According to GGA-PBEsol, the tin silicide SnSi₁₃ [R3, #146] has a hole conductivity effective mass (directional harmonic mean) of 0.214 mₑ, a Hill shear modulus of 57.28 GPa, a polycrystalline Young's modulus (Hill) of 141.3 GPa, a C11 of 171.5 GPa and a C12 of 50.68 GPa.
According to r2SCAN+rVV10, Al₆P₅As [P3m1, #156] has a hole conductivity effective mass (directional harmonic mean) of 0.408 mₑ.
According to GLLB-SC, YAlO3 [Imma] (remark: doubtful) has a hole conductivity effective mass (directional harmonic mean) of 1.143 mₑ.
According to GGA-PBE, Rb2N2O3Se2S [Pm] (-0.8% biaxial strain in the (001) plane) (remark: doubtful) has a hole conductivity effective mass (directional harmonic mean) of 2.976 mₑ.
At the mBJ level, HfSc₂GeO₇ [Cmc2₁, #36] (remark: doubtful) shows a hole conductivity effective mass (directional harmonic mean) of 2.485 mₑ.
According to GGA-PBEsol, Rb4GeS4 [P-43m] (-4.5% biaxial strain in the (001) plane) (remark: doubtful) has a hole conductivity effective mass (directional harmonic mean) of 5.385 mₑ.
According to GGA-PBEsol, the gallium aluminum sulfide GaAlS₃ [Cm, #8] (remark: doubtful) has a hole conductivity effective mass (directional harmonic mean) of 1.053 mₑ.
According to r2SCAN meta-GGA, Hf₂GeO₆ [P3̄m1, #164] has a hole conductivity effective mass (directional harmonic mean) of 0.984 mₑ.
At the GGA-PBEsol level, Sc3In2AlN6 [C2/m] (-1.6% biaxial strain in the (001) plane) shows a hole conductivity effective mass (directional harmonic mean) of 0.717 mₑ, an E_strain of 7.495 meV atom⁻¹ and a half-trace of the in-plane stress tensor (compression negative) of -6.724 GPa.
According to PW91, Sr2HfSnO6 [P4/m] has a hole conductivity effective mass (directional harmonic mean) of 1.171 mₑ.
At the WC level, Mg4GeSiO8 [P3m1] shows a hole conductivity effective mass (directional harmonic mean) of 3.690 mₑ.
At the mBJ level, defect chalcopyrite Ga₂CdSe₄ ((001) biaxial strain, ε_∥ = +4.5%, ε_⊥ = 0) shows a hole conductivity effective mass (directional harmonic mean) of 0.709 mₑ.
At the GGA-PBEsol level, the thallium aluminum fluoride TlAlF₄ [I4/mcm, #140] (+1.5% (110) biaxial strain) shows a hole conductivity effective mass (directional harmonic mean) of 1.281 mₑ, an E_strain of 2.266 meV atom⁻¹ and a half-trace of the in-plane stress tensor (compression negative) of 1.933 GPa.
According to GGA-PBEsol, the indium gallium nitride InGa₂N₃ [P3m1, #156] (+1% (0001) biaxial strain) has a hole conductivity effective mass (directional harmonic mean) of 0.290 mₑ, an E_strain of 2.511 meV atom⁻¹ and a half-trace of the in-plane stress tensor (compression negative) of 3.198 GPa.
According to GGA-PBE, Sr2HfZrO6 [I4/m] (remark: doubtful) has a hole conductivity effective mass (directional harmonic mean) of 2.250 mₑ.
According to GGA-PBEsol, ordered LuTa₀.₅Nb₀.₅O₄ [Immm, #71] (+2.4% uniaxial deformation along [001]) has a hole conductivity effective mass (directional harmonic mean) of 2.591 mₑ, an E_strain of 6.051 meV atom⁻¹ and a uniaxial stress (tension positive) of 6.471 GPa.
According to GGA-PBEsol, MgCdZn2O4 [Pm] (+4.5% shear strain between [100] and [010]) has a hole conductivity effective mass (directional harmonic mean) of 0.500 mₑ, an E_strain of 2.422 meV atom⁻¹ and a shear stress τ of 1.314 GPa.
According to GGA-PBE, Mg2CdZn5Se8 [R3m] (-2% biaxial strain in the (0001) plane) has a hole conductivity effective mass (directional harmonic mean) of 0.430 mₑ, an E_strain of 6.772 meV atom⁻¹ and a half-trace of the in-plane stress tensor (compression negative) of -2.113 GPa.
At the PBE+D3(BJ) level, PbSiCl₆ [C2, #5] shows a hole conductivity effective mass (directional harmonic mean) of 2.215 mₑ.
According to GGA-PBE, ordered AgTa₀.₅Nb₀.₅O₃ [R3̄, #148] has a hole conductivity effective mass (directional harmonic mean) of 1.850 mₑ.
At the revPBE level, HfP₂S₆ [Fdd2, #43] shows a hole conductivity effective mass (directional harmonic mean) of 1.753 mₑ.
At the GGA-PBE level, Bi₂Na₂O₃Se [Imm2, #44] shows a hole conductivity effective mass (directional harmonic mean) of 1.026 mₑ.
According to LDA+U, the sodium lanthanum titanium oxide NaLaTi₂O₆ [P4/mmm, #123] (remark: doubtful) has a hole conductivity effective mass (directional harmonic mean) of 1.191 mₑ.
According to GGA-PBEsol, ordered In₀.₇₅Al₀.₂₅P₀.₇₅As₀.₂₅ [Aem2, #39] (+0.5% uniaxial deformation along [010]) has a hole conductivity effective mass (directional harmonic mean) of 0.161 mₑ, an E_strain of 0.136 meV atom⁻¹ and a uniaxial stress (tension positive) of 0.456 GPa.
At the GGA-PBE level, Ti₂CO₆ [C222, #21] (remark: doubtful) shows a hole conductivity effective mass (directional harmonic mean) of 2.091 mₑ.
According to DFT-LDA, TiO₂(B) (+1.6% (001) biaxial strain) (remark: doubtful) has a hole conductivity effective mass (directional harmonic mean) of 4.059 mₑ. Measurements on unstrained TiO2 (anatase, I41/amd) find a hole mass of 0.8 m_e (298 K).
According to GLLB-SC, příbramite (CuSbSe₂) [Pnma, #62] has a hole conductivity effective mass (directional harmonic mean) of 1.084 mₑ.
According to GGA-PBEsol, SrFe2P4O14 [P-1] (+1.5% biaxial strain in the (001) plane) (remark: not the ground state) has a hole conductivity effective mass (directional harmonic mean) of 1.595 mₑ, a maximum site-projected spin moment of 4.072 Bohr magnetons, an E_strain of 2.160 meV atom⁻¹ and a half-trace of the in-plane stress tensor (compression negative) of 2.174 GPa.
According to rev-vdW-DF2, ordered AlTe₀.₅Se₀.₅ [R3m, #160] has a hole conductivity effective mass (directional harmonic mean) of 0.315 mₑ, a Hill shear modulus of 17.14 GPa, a polycrystalline Young's modulus (Hill) of 42.97 GPa, a C11 of 82.29 GPa and a C12 of 20.62 GPa.
According to mBJ, MgCaNF [I4̄m2, #119] has a hole conductivity effective mass (directional harmonic mean) of 1.010 mₑ.
At the GFN1-xTB (tight binding) level, AlB₃N₂P₂ [Cm, #8] shows a hole conductivity effective mass (directional harmonic mean) of 0.372 mₑ, a Hill shear modulus of 94.19 GPa, a polycrystalline Young's modulus (Hill) of 237.0 GPa, a polycrystalline Poisson's ratio ν (Hill average) of 0.258 and an empirical Vickers hardness estimate of 14.22 GPa.
At the PBE+D3 level, the magnesium cadmium calcium selenide Mg₂CdCaSe₄ [Cm, #8] ((001) biaxial strain, ε_∥ = +3%, ε_⊥ = 0) shows a hole conductivity effective mass (directional harmonic mean) of 0.735 mₑ.